First-principles data

Calculations on a beryllium dopant on a silicon site adjacent to a boron dopant on a silicon site ($\mathrm{Be_{Si}}$–$\mathrm{B_{Si}}$) in 4H-SiC (4H polytype, charge 0, spin 1/2, on the hexagonal site of Si and the hexagonal site of Si, about C1 symmetry, nucleus: Si with 4 C at 1.86 to 1.90 Å, 1.86 Å from the atom with the most spin) with HSE06 (remark: the cell is far too small for this state; the isotropic part lacks core polarization) yield a principal ²⁹Si hyperfine value (smallest in size) of 9.20 MHz, a principal ²⁹Si hyperfine value (middle in size) of 9.44 MHz and a principal ²⁹Si hyperfine value (largest in size) of 9.64 MHz.